Calculated properties

beta-Si$_{3}$N$_{4}$ (P6$_{3}$/m), (0001) facet, 4.4 Å thick layer; DFT (PBEsol); mean distance to the closest neighbouring atom: 1.676 Å; slab thickness between the outermost nuclei: 3.635 Å; minimum interatomic distance: 1.619 Å
Y$_{3}$TlP$_{4}$ (Pm$\bar{3}$m); DFT (PBEsol); DOS within ~0.4 eV of E$_{F}$: 0.286 states/eV per atom
Hg3ZnSe2Te2 (P1), neutral Hg vacancy (next to 1 Se and 3 Te), 32-atom cell; DFT (r2SCAN); average outward displacement of the defect's nearest neighbors: -0.327 Å; maximum host-atom displacement: 0.399 Å
Ru (Fm$\bar{3}$m), neutral H at an interstitial site, supercell of 27 atoms; RPBE; DOS within ~0.4 eV of E$_{F}$: 1.002 states/eV per atom
PtPdSi (I$\bar{4}$m2), (100) facet, 8.1 Å thick layer; DFT (r2SCAN); WF: 5.0 eV
MgZnO2 (P-4m2), neutral O interstitial, 32-atom cell; DFT (PBE); maximum host-atom displacement: 0.775 Å
ordered PbSe$_{0.5}$Te$_{0.5}$ (P$\bar{1}$), (001) facet, 21.8 Å thick layer; HSE06@PBE; CBM depth below vacuum: 3.5 eV
NiO (R-3m), neutral O vacancy, 28-atom cell; DFT (PBEsol); average outward displacement of the defect's nearest neighbors: -0.131 Å; maximum host-atom displacement: 0.136 Å